Calculated properties

monoclinic Y2Zr3Ga4 intermetallic (space group No. 14) | DFT (r2SCAN) | plasma frequency: 1.54 eV | root-mean-square Fermi velocity: 1.87 ×10⁵ m/s | bulk resistivity × electron mean free path: 41.6 ×10⁻¹⁶ Ω m² | lowest plasma frequency ω_p: 1.36 eV | highest plasma frequency ω_p in any direction: 1.70 eV | resistivity–mean free path product along the best axis: 34.3 ×10⁻¹⁶ Ω m²
Ac3Cu2CoO9 (space group P-3m1) | r2SCAN+U | plasma frequency: 1.41 eV | root-mean-square Fermi velocity: 3.92 ×10⁵ m/s | bulk resistivity × electron mean free path: 113 ×10⁻¹⁶ Ω m² | lowest plasma frequency ω_p: 1.38 eV | highest plasma frequency ω_p in any direction: 1.46 eV | resistivity–mean free path product along the best axis: 111 ×10⁻¹⁶ Ω m²
orthorhombic Y4Co3Ni intermetallic (space group No. 25) | DFT (r2SCAN) | plasma frequency: 1.20 eV | root-mean-square Fermi velocity: 1.62 ×10⁵ m/s | bulk resistivity × electron mean free path: 61.1 ×10⁻¹⁶ Ω m² | lowest plasma frequency ω_p: 1.08 eV | highest plasma frequency ω_p in any direction: 1.35 eV | resistivity–mean free path product along the best axis: 52.0 ×10⁻¹⁶ Ω m²
orthorhombic PbLaFe2O6 (lead lanthanum iron oxide) (space group No. 44) | r2SCAN+U | plasma frequency: 2.50 eV | root-mean-square Fermi velocity: 5.05 ×10⁵ m/s | bulk resistivity × electron mean free path: 41.7 ×10⁻¹⁶ Ω m² | lowest plasma frequency ω_p: 2.34 eV | highest plasma frequency ω_p in any direction: 2.61 eV | resistivity–mean free path product along the best axis: 38.6 ×10⁻¹⁶ Ω m²
Ni2CuAuZn4 (space group R-3m) | DFT (r2SCAN) | plasma frequency: 6.61 eV | root-mean-square Fermi velocity: 7.56 ×10⁵ m/s | bulk resistivity × electron mean free path: 8.92 ×10⁻¹⁶ Ω m² | lowest plasma frequency ω_p: 5.92 eV | highest plasma frequency ω_p in any direction: 6.92 eV | resistivity–mean free path product along the best axis: 8.29 ×10⁻¹⁶ Ω m²
Ba2Pd5As3 (space group Ibam) | DFT (r2SCAN) | plasma frequency: 2.24 eV | root-mean-square Fermi velocity: 2.54 ×10⁵ m/s | bulk resistivity × electron mean free path: 26.8 ×10⁻¹⁶ Ω m² | lowest plasma frequency ω_p: 1.60 eV | highest plasma frequency ω_p in any direction: 2.96 eV | resistivity–mean free path product along the best axis: 15.7 ×10⁻¹⁶ Ω m²
Y2Ag3Si (space group Fmmm) | DFT (r2SCAN) | plasma frequency: 3.24 eV | root-mean-square Fermi velocity: 3.82 ×10⁵ m/s | bulk resistivity × electron mean free path: 20.6 ×10⁻¹⁶ Ω m² | lowest plasma frequency ω_p: 2.58 eV | highest plasma frequency ω_p in any direction: 3.56 eV | resistivity–mean free path product along the best axis: 17.5 ×10⁻¹⁶ Ω m²
monoclinic Sc2Ta4Sn3C3 (scandium tantalum tin carbide) (space group No. 15) | DFT (r2SCAN) | plasma frequency: 3.55 eV | root-mean-square Fermi velocity: 4.31 ×10⁵ m/s | bulk resistivity × electron mean free path: 18.6 ×10⁻¹⁶ Ω m² | lowest plasma frequency ω_p: 2.23 eV | highest plasma frequency ω_p in any direction: 4.07 eV | resistivity–mean free path product along the best axis: 14.9 ×10⁻¹⁶ Ω m²
NdNi2Al3 (space group P6/mmm) | DFT (r2SCAN) | plasma frequency: 4.65 eV | root-mean-square Fermi velocity: 4.94 ×10⁵ m/s | bulk resistivity × electron mean free path: 12.1 ×10⁻¹⁶ Ω m² | lowest plasma frequency ω_p: 4.45 eV | highest plasma frequency ω_p in any direction: 5.03 eV | resistivity–mean free path product along the best axis: 12.0 ×10⁻¹⁶ Ω m²
monoclinic Mg3Au7 intermetallic (space group No. 12) | DFT (r2SCAN) | plasma frequency: 6.85 eV | root-mean-square Fermi velocity: 11.0 ×10⁵ m/s | bulk resistivity × electron mean free path: 12.0 ×10⁻¹⁶ Ω m² | lowest plasma frequency ω_p: 6.28 eV | highest plasma frequency ω_p in any direction: 7.18 eV | resistivity–mean free path product along the best axis: 11.2 ×10⁻¹⁶ Ω m²
hexagonal ZrTaAlC (zirconium tantalum aluminum carbide) (space group No. 187) | DFT (r2SCAN) | plasma frequency: 3.43 eV | root-mean-square Fermi velocity: 4.00 ×10⁵ m/s | bulk resistivity × electron mean free path: 18.9 ×10⁻¹⁶ Ω m² | lowest plasma frequency ω_p: 2.91 eV | highest plasma frequency ω_p in any direction: 3.66 eV | resistivity–mean free path product along the best axis: 18.0 ×10⁻¹⁶ Ω m²
tetragonal CaHfNi4Si4 (calcium hafnium nickel silicide) (space group No. 123) | DFT (r2SCAN) | plasma frequency: 4.69 eV | root-mean-square Fermi velocity: 4.89 ×10⁵ m/s | bulk resistivity × electron mean free path: 11.5 ×10⁻¹⁶ Ω m² | lowest plasma frequency ω_p: 4.55 eV | highest plasma frequency ω_p in any direction: 4.97 eV | resistivity–mean free path product along the best axis: 10.9 ×10⁻¹⁶ Ω m²
triclinic Ag6ZnSn intermetallic (space group No. 2) | DFT (r2SCAN) | plasma frequency: 5.93 eV | root-mean-square Fermi velocity: 9.88 ×10⁵ m/s | bulk resistivity × electron mean free path: 14.6 ×10⁻¹⁶ Ω m² | lowest plasma frequency ω_p: 5.76 eV | highest plasma frequency ω_p in any direction: 6.05 eV | resistivity–mean free path product along the best axis: 14.0 ×10⁻¹⁶ Ω m²
monoclinic Pd8Ga2P (palladium gallium phosphide) (space group No. 12) | DFT (r2SCAN) | plasma frequency: 3.48 eV | root-mean-square Fermi velocity: 4.80 ×10⁵ m/s | bulk resistivity × electron mean free path: 21.2 ×10⁻¹⁶ Ω m² | lowest plasma frequency ω_p: 2.77 eV | highest plasma frequency ω_p in any direction: 4.36 eV | resistivity–mean free path product along the best axis: 14.2 ×10⁻¹⁶ Ω m²
RhPd6Cu (space group P4/mmm) | DFT (r2SCAN) | plasma frequency: 4.93 eV | root-mean-square Fermi velocity: 3.87 ×10⁵ m/s | bulk resistivity × electron mean free path: 10.0 ×10⁻¹⁶ Ω m² | lowest plasma frequency ω_p: 4.14 eV | highest plasma frequency ω_p in any direction: 5.28 eV | resistivity–mean free path product along the best axis: 8.71 ×10⁻¹⁶ Ω m²
tetragonal La2MgIr4As3 (lanthanum magnesium iridium arsenide) (space group No. 115) | DFT (r2SCAN) | plasma frequency: 3.01 eV | root-mean-square Fermi velocity: 4.33 ×10⁵ m/s | bulk resistivity × electron mean free path: 24.9 ×10⁻¹⁶ Ω m² | lowest plasma frequency ω_p: 2.99 eV | highest plasma frequency ω_p in any direction: 3.02 eV | resistivity–mean free path product along the best axis: 24.5 ×10⁻¹⁶ Ω m²
tetragonal Ca2Zn7In intermetallic (space group No. 115) | DFT (r2SCAN) | plasma frequency: 6.41 eV | root-mean-square Fermi velocity: 8.64 ×10⁵ m/s | bulk resistivity × electron mean free path: 10.8 ×10⁻¹⁶ Ω m² | lowest plasma frequency ω_p: 5.84 eV | highest plasma frequency ω_p in any direction: 6.68 eV | resistivity–mean free path product along the best axis: 9.64 ×10⁻¹⁶ Ω m²
HfTiZn6 (space group P4/mmm) | DFT (r2SCAN) | plasma frequency: 3.41 eV | root-mean-square Fermi velocity: 3.36 ×10⁵ m/s | bulk resistivity × electron mean free path: 15.9 ×10⁻¹⁶ Ω m² | lowest plasma frequency ω_p: 3.09 eV | highest plasma frequency ω_p in any direction: 3.56 eV | resistivity–mean free path product along the best axis: 14.8 ×10⁻¹⁶ Ω m²
cubic LaPd3S4 (lanthanum palladium sulfide) (space group No. 223) | DFT (r2SCAN) | plasma frequency: 2.37 eV | root-mean-square Fermi velocity: 2.91 ×10⁵ m/s | bulk resistivity × electron mean free path: 29.6 ×10⁻¹⁶ Ω m²
hexagonal LaRhTe (lanthanum rhodium telluride) (space group No. 194) | DFT (r2SCAN) | plasma frequency: 2.18 eV | root-mean-square Fermi velocity: 4.18 ×10⁵ m/s | bulk resistivity × electron mean free path: 46.2 ×10⁻¹⁶ Ω m² | lowest plasma frequency ω_p: 1.42 eV | highest plasma frequency ω_p in any direction: 2.47 eV | resistivity–mean free path product along the best axis: 37.1 ×10⁻¹⁶ Ω m²
tetragonal TiTaPd intermetallic (space group No. 129) | DFT (r2SCAN) | plasma frequency: 4.30 eV | root-mean-square Fermi velocity: 4.03 ×10⁵ m/s | bulk resistivity × electron mean free path: 11.8 ×10⁻¹⁶ Ω m² | lowest plasma frequency ω_p: 3.76 eV | highest plasma frequency ω_p in any direction: 4.54 eV | resistivity–mean free path product along the best axis: 10.6 ×10⁻¹⁶ Ω m²
tetragonal LaSc4Ga5 intermetallic (space group No. 123) | DFT (r2SCAN) | plasma frequency: 3.28 eV | root-mean-square Fermi velocity: 4.46 ×10⁵ m/s | bulk resistivity × electron mean free path: 22.4 ×10⁻¹⁶ Ω m² | lowest plasma frequency ω_p: 1.68 eV | highest plasma frequency ω_p in any direction: 3.84 eV | resistivity–mean free path product along the best axis: 16.5 ×10⁻¹⁶ Ω m²
hexagonal Zr2Ti3Al intermetallic (space group No. 190) | DFT (r2SCAN) | plasma frequency: 2.18 eV | root-mean-square Fermi velocity: 1.82 ×10⁵ m/s | bulk resistivity × electron mean free path: 20.2 ×10⁻¹⁶ Ω m² | lowest plasma frequency ω_p: 1.81 eV | highest plasma frequency ω_p in any direction: 2.35 eV | resistivity–mean free path product along the best axis: 18.2 ×10⁻¹⁶ Ω m²
hexagonal SrNi3Ga2 intermetallic (space group No. 191) | DFT (r2SCAN) | plasma frequency: 4.51 eV | root-mean-square Fermi velocity: 7.01 ×10⁵ m/s | bulk resistivity × electron mean free path: 18.4 ×10⁻¹⁶ Ω m² | lowest plasma frequency ω_p: 2.33 eV | highest plasma frequency ω_p in any direction: 7.09 eV | resistivity–mean free path product along the best axis: 8.05 ×10⁻¹⁶ Ω m²
rhombohedral HfZr3Al8 intermetallic (space group No. 160) | DFT (r2SCAN) | plasma frequency: 1.67 eV | root-mean-square Fermi velocity: 3.30 ×10⁵ m/s | bulk resistivity × electron mean free path: 66.7 ×10⁻¹⁶ Ω m² | lowest plasma frequency ω_p: 1.66 eV | highest plasma frequency ω_p in any direction: 1.67 eV | resistivity–mean free path product along the best axis: 66.6 ×10⁻¹⁶ Ω m²
tetragonal Sr2CuAu4Al3 intermetallic (space group No. 115) | DFT (r2SCAN) | plasma frequency: 4.83 eV | root-mean-square Fermi velocity: 6.08 ×10⁵ m/s | bulk resistivity × electron mean free path: 14.2 ×10⁻¹⁶ Ω m² | lowest plasma frequency ω_p: 3.49 eV | highest plasma frequency ω_p in any direction: 5.37 eV | resistivity–mean free path product along the best axis: 11.5 ×10⁻¹⁶ Ω m²
Sc2IrPt3Sn4 (space group P-4m2) | DFT (r2SCAN) | plasma frequency: 3.64 eV | root-mean-square Fermi velocity: 4.24 ×10⁵ m/s | bulk resistivity × electron mean free path: 18.0 ×10⁻¹⁶ Ω m² | lowest plasma frequency ω_p: 3.54 eV | highest plasma frequency ω_p in any direction: 3.84 eV | resistivity–mean free path product along the best axis: 15.7 ×10⁻¹⁶ Ω m²
orthorhombic Co2IrPt3 intermetallic (space group No. 65) | DFT (r2SCAN) | plasma frequency: 4.60 eV | root-mean-square Fermi velocity: 3.76 ×10⁵ m/s | bulk resistivity × electron mean free path: 10.2 ×10⁻¹⁶ Ω m² | lowest plasma frequency ω_p: 4.12 eV | highest plasma frequency ω_p in any direction: 5.13 eV | resistivity–mean free path product along the best axis: 8.59 ×10⁻¹⁶ Ω m²
tetragonal Ta4FeGa intermetallic (space group No. 124) | DFT (r2SCAN) | plasma frequency: 1.59 eV | root-mean-square Fermi velocity: 1.53 ×10⁵ m/s | bulk resistivity × electron mean free path: 34.0 ×10⁻¹⁶ Ω m² | lowest plasma frequency ω_p: 1.55 eV | highest plasma frequency ω_p in any direction: 1.67 eV | resistivity–mean free path product along the best axis: 33.5 ×10⁻¹⁶ Ω m²
monoclinic Ca3TaNb2N6 (calcium tantalum niobium nitride) (space group No. 12) | DFT (r2SCAN) | plasma frequency: 4.66 eV | root-mean-square Fermi velocity: 5.14 ×10⁵ m/s | bulk resistivity × electron mean free path: 12.2 ×10⁻¹⁶ Ω m² | lowest plasma frequency ω_p: 3.41 eV | highest plasma frequency ω_p in any direction: 5.20 eV | resistivity–mean free path product along the best axis: 9.75 ×10⁻¹⁶ Ω m²
tetragonal LaAu2Ge2 (lanthanum gold germanide) (space group No. 129) | DFT (r2SCAN) | plasma frequency: 4.29 eV | root-mean-square Fermi velocity: 6.99 ×10⁵ m/s | bulk resistivity × electron mean free path: 20.4 ×10⁻¹⁶ Ω m² | lowest plasma frequency ω_p: 3.31 eV | highest plasma frequency ω_p in any direction: 4.70 eV | resistivity–mean free path product along the best axis: 17.0 ×10⁻¹⁶ Ω m²
monoclinic La4AgC (lanthanum silver carbide) (space group No. 15) | DFT (r2SCAN) | plasma frequency: 2.01 eV | root-mean-square Fermi velocity: 2.41 ×10⁵ m/s | bulk resistivity × electron mean free path: 31.5 ×10⁻¹⁶ Ω m² | lowest plasma frequency ω_p: 1.81 eV | highest plasma frequency ω_p in any direction: 2.20 eV | resistivity–mean free path product along the best axis: 28.2 ×10⁻¹⁶ Ω m²